[PBEsol on HSE06 geometries] hexagonal La2O3, Al–Zr complex (Al_La–Zr_La), charge 0, spin 1/2, about Cs symmetry, nucleus: La with 7 O at 2.40 to 2.65 Å, 4.01 Å from the atom with the most spin, mean of 2 alike (remark: hardly checked against measurements for such a metal; this charge is never the stable one; the isotropic part lacks core polarization): isotropic ¹³⁹La hyperfine coupling a = 21.2 MHz, axial ¹³⁹La hyperfine coupling b (A∥ = a + 2b) = 0.75 MHz